First-principles data

Q: What does RPBE+D4 give for diffusion of the interstitial N along the coincidence interface of Al-terminated θ-CuAl2(001) with two sheets of graphene (matched at 3:20 surface cells, rotated by 15°, graphene strained by 3.5% and -0.4%) (remark: the same calculation in r2SCAN missed its lab check; an idealized interface; its electronic state is unsure; its dispersion energy is unsure)?
A: The E_segr vs the same defect in bulk CuAl2 (<0 = bound) is 0.04 eV.